First-principles data

With rev-vdW-DF2, we obtain for rhombohedral Bi2O2Te (bismuth oxytelluride) (#160) (at 6 GPa) a calculated band gap of 0.2 eV.

With PBE, we obtain for orthorhombic Si3C2 (#44) (at 20 GPa) a longest distance from Si to its first shell of neighbours of 2.750 Å and a change in volume of -12.82 %.